Simulation summary

r²SCAN ΔSCF gives a Zn atom (with a share of the trapped electrons; neighbours O at 1.89 and 2.01 Å; nearest metal Ga at 2.32 Å; 2.31 Å from the defect) at interstitial H (charge -1; as a hydroxyl; nearest metals Zn at 2.3 Å, Zn at 2.4 Å, Ga at 2.6 Å, Zn at 2.9 Å and Ga at 2.9 Å) in amorphous Ga-Zn-O with Ga:Zn = 1:1 (remark: not checked against measurements; a learned potential made the glass; metals trap two of the electrons; includes a lasting rearrangement of the glass; without the cell's charged background, about 0.2 eV higher per unit of positive charge) a Zn 2p XPS binding energy shift vs. the mean over Zn atoms in the defect-free film of 0.60 eV.